a-InGaZnO (In:Ga:Zn = 3:1:2), O atom (bonded to 3 In and 1 Zn; 3.21 Å from the defect) at interstitial H (charge +1; as a hydroxyl; nearest metals Zn at 2.4 Å, In at 2.5 Å, In at 2.7 Å, Ga at 3.0 Å and In at 3.0 Å)
functional: HSE06 on r²SCAN geometries
remark: such values missed their lab check; a learned potential made the glass
oxygen-17 quadrupolar coupling C_Q: 3.18 MHz

aqueous Ge-O scission with HCl as the etching species (GeCl(OH)₂-OGeH₃ cluster for GeO₂), 3 additional explicit water molecules, 1 M preassociated etchant, associative pathway
functional: r²SCAN-D4/SMD//B3LYP-D4
remark: this method missed its lab check; the change with temperature is unreliable
log10(k_Eyring/s⁻¹) per bond at 80 °C with 1 mol/L pre-associated etchant: 6.2

tricarbonyl(1,3-cyclohexadiene)ruthenium adsorbed on hydroxylated α-Al2O3(0001), with 15.3 bridging OH per nm², adsorbed without dissociation, 0.73/nm²
functional: ωB97M-V//r²SCAN+rVV10
remark: not checked against measurements
adsorption energy (negative if bound): -0.82 eV

Si (No. 227), PKA on the Si sublattice, struck atom bonded to 4 Si, 11.9 eV transferred, single event, 144 atoms per cell, 0 K, initial momentum along [-0.33 -0.95 -1], 49° off the direction to a bonded atom, Si lying 3.7 Å downrange at a lateral offset of 0.9 Å
functional: PBEsol on r²SCAN geometries
remark: not checked against measurements
maximum potential energy along the trajectory relative to the perfect crystal: 9.20 eV

c-BP, Siᵢ center, Δμi = 0 for all elements, relative to the elemental phases
functional: rev-vdW-DF2 with HSE06 band edges
remark: a lower state may be missing; not checked against measurements
ΔHf (EF = E_VBM + Eg/2): 8.14 eV
defect charge state q (EF at midgap): 0.00 e

one silver atom incorporated on the iridium sublattice of IrSi at 0.8 Å below the silicon-terminated (011) face, unit cell with b < a < c
functional: BEEF-vdW on rescaled rev-vdW-DF2 geometries
remark: the same calculation in rev-vdW-DF2 missed its lab check on pure metals
Ag_Ir defect formation energy with chemical potentials from solid Ag and solid Ir: 1.06 eV
energy of the impurity at this site relative to the same kind of site 3.5 Å deep (negative means more stable here): -0.56 eV

clean C54 TiSi₂(001) surface, surface Ti atom (bonded to 8 Si, and to O of the adsorbate; 0.2 Å above the adsorbate-free surface's top heavy atom) beside intact adsorbed OH, at a coverage of 0.64/nm²
functional: r²SCAN ΔSCF on r²SCAN+rVV10 geometries
remark: its lab check passed, but had no case like this; the thin slab distorts; the surface is metastable, as it has a lower form; its calibration, in a metal, may not carry over
Ti 2p3/2 core-level binding energy (CLBE, Fermi-level reference, aligned to one measured peak): 454.47 eV

uncovered (111) face of CoSi₂ with a terminal silicon–cobalt–silicon trilayer, F atom (bonded to Si; one of 2 alike) of intact adsorbed SiF2, at a coverage of 0.91/nm²
functional: r²SCAN ΔSCF on r²SCAN+rVV10 geometries
remark: not checked against measurements
ΔBE(F 1s) vs. F bonded to Si in SiF₂(g) (adsorbate-free surface work function Φ added): -2.28 eV
F 1s CLS in the initial-state approximation, relative to F bonded to Si in gas-phase SiF₂, after addition of the adsorbate-free slab's work function: 0.27 eV
final-state term of ΔBE(F 1s) vs. F bonded to Si in gas-phase SiF₂, after adding the work function Φ of the adsorbate-free surface: -2.55 eV

pristine Mo(110), surface Mo atom (bonded to 10 Mo, and to F of the adsorbate; 0.1 Å above the adsorbate-free surface's top heavy atom; one of 5 alike) beside intact adsorbed WF6, at a coverage of 0.89/nm²
functional: RPBE ΔSCF on r²SCAN+rVV10 geometries
remark: its lab check passed, but had no case like this; partly dissociated, with a bond stretched by over 18%; at best metastable, as a reacted form is lower
Mo 3d5/2 core-level binding energy (CLBE, Fermi-level reference, aligned to one measured peak): 227.89 eV
Mo 3d5/2 chemical shift referenced to the substrate's own Mo 3d5/2 line: -0.01 eV

H-atom loss on electron ionization of gaseous SiH₂BrI (products: SiHBrI⁺ + H + 2 e⁻)
functional: r²SCAN-D4//ωB97X-D3(BJ)
remark: not checked against measurements
thermodynamic threshold (T = 0 K): 11.13 eV

amorphous Ga-Zn oxide (Ga:Zn = 1:5), Zn atom (bonded to 4 O; 3.98 Å from the defect) at an O vacancy holding one H (charge +1; as H on metal; the missing O was bonded to 2 Ga and 1 Zn; nearest metals Ga at 1.7 Å, Zn at 1.8 Å, Ga at 3.0 Å, Zn at 3.5 Å and Zn at 3.5 Å)
functional: HSE06 on r²SCAN geometries
remark: such values missed their lab check; a learned potential made the glass; includes a lasting rearrangement of the glass
⁶⁷Zn quadrupole coupling constant (C_Q): 25.9 MHz

bixbyite In₂O₃, Clᵢ center, ground-state configuration along the migration path
functional: HSE06
remark: not checked against measurements
lowest eigenvalue of the elastic dipole tensor in charge state -1, with the Fermi level at the VBM (positive for lattice expansion): 13.8 eV
intermediate principal component of the defect elastic dipole in charge state -1, Fermi energy at the valence-band maximum, positive for a defect that expands the host: 30.0 eV
largest elastic dipole eigenvalue at charge -1, Fermi energy at the valence-band maximum (positive if the lattice expands): 30.0 eV